Task: estimate the LAK on r²SCAN geometries result for silicon (space group Fd-3m) with a substitutional manganese concentration of 1.5×10²¹ atoms/cm³ (3.12 at.%) (neutral dopants in a periodic supercell, undoped r2SCAN lattice parameters, without SOC) (remark: not checked against measurements; its carriers are neither clearly free nor bound; the valence band edge is ill-defined).
Answer: mean energy of the minority-spin Mn d level in the valence band (above the valence band edge) -0.72 eV, bottom of the minority-spin Mn d level in the valence band (above the valence band edge) -1.12 eV, top of the minority-spin Mn d level in the valence band (above the valence band edge) -0.310 eV, filling of the minority-spin Mn d level in the valence band 100 % and share on Mn of the minority-spin Mn d level in the valence band 29 %